{"compound": "α-cristobalite SiO2(101) with 2.4 OSiMe3 and 2.4 OH per nm²", "system": "C atom (in C5H2F6O2; bonded to 2 C and O) of reacted hexafluoroacetylacetone (enol) (turned into C6H5F6O2 (with CH3 from the slab, on Si)), coverage 0.61 per nm²", "method": "r2SCAN on r2SCAN+rVV10 geometries", "remark": "one of several forms of this termination; other products may be lower", "ground-state Bader charge of C [e]": 0.43, "C Bader charge (core-hole state, incl. hole charge) [e]": -0.55, "adsorbate Bader electron gain in the core-hole state (overstates charge transfer)": 0.19}
{"compound": "amorphous Al2O3 with 7.2 OH per nm²", "system": "C atom (bonded to N and 2 C; one of 2 alike) of intact adsorbed benzotriazole, coverage 0.90 per nm²", "method": "r2SCAN on r2SCAN+rVV10 geometries", "remark": "one small patch, and a learned potential made the glass; the surface is metastable, as it has a lower form", "ground-state Bader charge of C [e]": 0.45, "C Bader charge (core-hole state, incl. hole charge) [e]": -0.81, "adsorbate Bader electron gain in the core-hole state (overstates charge transfer)": 0.11, "difference between the highest and lowest initial-state C 1s shifts of like atoms [eV]": 0.29}
{"compound": "Ru(0001) (clean surface)", "system": "C atom (in CH3; bonded to 3 H, and to 3 Ru of the surface) of the adsorbed product of the step GaMe3 → GaMe2* + Me*, coverage 0.99 per nm²", "method": "r2SCAN on r2SCAN+rVV10 geometries", "remark": "the product may have lower forms", "ground-state Bader charge of C [e]": -0.44, "C Bader charge (core-hole state, incl. hole charge) [e]": -1.20, "adsorbate Bader electron gain in the core-hole state (overstates charge transfer)": 0.71}
{"compound": "Mo(110) (clean surface)", "system": "C atom (in C4H9S; bonded to 2 H and 2 C; the lower in binding energy of 2 such) of reacted BuSH (split into C4H9S (on Mo) and H (on Mo)), coverage 0.89 per nm²", "method": "r2SCAN on r2SCAN+rVV10 geometries", "remark": "other products may be lower", "ground-state Bader charge of C [e]": 0.06, "C Bader charge (core-hole state, incl. hole charge) [e]": -1.06, "adsorbate Bader electron gain in the core-hole state (overstates charge transfer)": 0.40}
{"compound": "bare RuAl(110)", "system": "C atom (bonded to 2 H, N and C; C-N 1.46 Å, C-C 1.52 Å) of intact adsorbed SiH3(NEt2), coverage 1.00 per nm²", "method": "r2SCAN on r2SCAN+rVV10 geometries", "remark": "at best metastable, as a reacted form is lower", "ground-state Bader charge of C [e]": 0.44, "C Bader charge (core-hole state, incl. hole charge) [e]": -0.72, "adsorbate Bader electron gain in the core-hole state (overstates charge transfer)": 0.38}
{"compound": "hydroxylated m-HfO2(-111) with terminal and bridging OH coverages of 2.3 and 2.3 nm⁻²", "system": "C atom (bonded to 3 H and C) of intact adsorbed Si(nPr)(OMe)3, coverage 0.76 per nm²", "method": "r2SCAN on r2SCAN+rVV10 geometries", "ground-state Bader charge of C [e]": -0.02, "C Bader charge (core-hole state, incl. hole charge) [e]": -1.09, "adsorbate Bader electron gain in the core-hole state (overstates charge transfer)": 0.09}
{"compound": "4H-SiC", "space_group": "P63mc", "system": "P on Si's site next to interstitial C, 4H polytype, charge -1, on the Si site with 4 C at 1.89 to 1.90 Å", "method": "r2SCAN meta-GGA", "Bader atomic charge at a single C site (distance to defect centre: 0.8 Å) [e]": -1.82, "Bader atomic charge at a single C site (distance to defect centre: 1.9 Å) [e]": -2.45, "Bader atomic charge at a single C site (distance to defect centre: 2.1 Å) [e]": -2.07, "Bader atomic charge at a single C site (distance to defect centre: 2.2 Å) [e]": -2.54, "Bader atomic charge at a single C site (distance to defect centre: 2.3 Å) [e]": -2.54, "Bader atomic charge at a single Si site (distance to defect centre: 2.3 Å) [e]": 2.69}
{"compound": "bare AlN(10-10)", "system": "C atom (in C3H7O; bonded to H, O and 2 C) of reacted iPrOH (split into C3H7O (on Al) and H (on N)), coverage 1.08 per nm²", "method": "r2SCAN on r2SCAN+rVV10 geometries", "remark": "other products may be lower", "ground-state Bader charge of C [e]": 0.63, "C Bader charge (core-hole state, incl. hole charge) [e]": -0.49, "adsorbate Bader electron gain in the core-hole state (overstates charge transfer)": 0.13}
{"compound": "gaseous 1,4-di-tert-butyl-1,4-diazabutadiene (tBu-dad)", "system": "C atom (bonded to N and 3 C; one of 2 alike), isolated molecule", "method": "r2SCAN on r2SCAN+rVV10 geometries", "ground-state Bader charge of C [e]": 0.41, "C Bader charge (core-hole state, incl. hole charge) [e]": -0.70}
{"compound": "bare amorphous InGaZnO4", "system": "C atom (in C4H10In; bonded to 3 H and C; one of 2 alike) of reacted InEt3 (split into C4H10In (on O) and C2H5 (on In)), coverage 0.86 per nm²", "method": "r2SCAN on r2SCAN+rVV10 geometries", "remark": "one small patch, and a learned potential made the glass; other products may be lower", "ground-state Bader charge of C [e]": -0.01, "C Bader charge (core-hole state, incl. hole charge) [e]": -1.10, "adsorbate Bader electron gain in the core-hole state (overstates charge transfer)": 0.13, "difference between the highest and lowest initial-state C 1s shifts of like atoms [eV]": 0.13}
{"compound": "adsorbate-free Si(100) with buckled Si-Si dimers in a p(2×2) arrangement", "system": "C atom (bonded to 3 H and N; one of 2 alike) of intact adsorbed SiMe3(NMe2), coverage 0.85 per nm²", "method": "r2SCAN on r2SCAN+rVV10 geometries", "ground-state Bader charge of C [e]": 0.23, "C Bader charge (core-hole state, incl. hole charge) [e]": -0.82, "adsorbate Bader electron gain in the core-hole state (overstates charge transfer)": 0.21}
{"compound": "O/TiN(111) (1 ML in bulk-continuation N sites, 1/3 of the O present as OH)", "system": "C atom (in C4H8O; bonded to 2 H and 2 C; one of 2 alike) of reacted butanal (turned into C4H9O2 (with OH from the slab, on Ti)), coverage 1.08 per nm²", "method": "r2SCAN on r2SCAN+rVV10 geometries", "remark": "an idealized termination; other products may be lower; the hole is probably overscreened in this small cell", "C Bader charge (core-hole state, incl. hole charge) [e]": -1.06, "adsorbate Bader electron gain in the core-hole state (overstates charge transfer)": 0.21}
{"compound": "W(110) (clean surface)", "system": "C atom (in C2H5Al; bonded to 3 H and C) of reacted AlEt3 (split into C2H5Al (on W) and 2 × C2H5 (on W)), coverage 0.88 per nm²", "method": "r2SCAN on r2SCAN+rVV10 geometries", "remark": "other products may be lower", "ground-state Bader charge of C [e]": -0.01}
{"compound": "β-Si3N4(0001) with 6.0 NH2 and 6.0 NH per nm²", "system": "C atom (in C4H12HfN2; bonded to 3 H and N; one of 4 alike) of the adsorbed product of the step N-H* + N-Hf(NMe2)3* → (N)2Hf(NMe2)2* + HNMe2 (earlier: Hf(NMe2)4 binds at N-H and loses NMe2 as HNMe2), coverage 0.67 per nm²", "method": "r2SCAN on r2SCAN+rVV10 geometries", "remark": "the product may have lower forms", "ground-state Bader charge of C [e]": 0.39, "C Bader charge (core-hole state, incl. hole charge) [e]": -0.76, "adsorbate Bader electron gain in the core-hole state (overstates charge transfer)": 0.15, "difference between the highest and lowest initial-state C 1s shifts of like atoms [eV]": 0.29}
{"compound": "clean, distorted cubic TaN(100) surface", "system": "C atom (in C3H9Si; bonded to 3 H and Si; C-Si 1.92 Å) of reacted SiMe3Cl (split into C3H9Si (on Ta) and Cl (on Ta)), coverage 0.65 per nm²", "method": "r2SCAN on r2SCAN+rVV10 geometries", "remark": "the thin slab distorts; the surface is metastable, as it has a lower form; other products may be lower", "ground-state Bader charge of C [e]": -0.65, "C Bader charge (core-hole state, incl. hole charge) [e]": -1.38, "adsorbate Bader electron gain in the core-hole state (overstates charge transfer)": 0.46}
{"compound": "clean (010)-oriented NiSi surface (Pnma convention, b shorter than a and c)", "system": "C atom (in C3H9Si; bonded to 3 H and Si; one of 3 alike) of reacted SiMe3F (split into C3H9Si (on Si) and F (on Si)), coverage 0.89 per nm²", "method": "r2SCAN on r2SCAN+rVV10 geometries", "remark": "the thin slab distorts; the surface is metastable, as it has a lower form; other products may be lower", "ground-state Bader charge of C [e]": -0.69, "C Bader charge (core-hole state, incl. hole charge) [e]": -1.44, "adsorbate Bader electron gain in the core-hole state (overstates charge transfer)": 0.74, "difference between the highest and lowest initial-state C 1s shifts of like atoms [eV]": 0.16}